Calculated properties

Compound & Symmetry & System & Method & Calculated band gap [eV] & observed \\
\hline
SiGe & P3m1 & at 3 GPa & PBE0 & 1.63 & Si0.5Ge0.5 (alloy, amorphous): optical gap = 1.43 eV (film, hydrogenated a-Si,Ge:H, about 50 at.% Ge, magnetron sputtered, Tauc plot) \\